Calculated properties

PBEsol predicts that Ga2NAs (R3m) (+0.75% uniaxial strain along [1-100]) has a density of states within about 0.2 eV of the Fermi level of 0.135 states/eV per atom. PBE predicts that orthorhombic ZrWNi (#74) (spin-restricted) has a volume of 16.5 Å³/atom.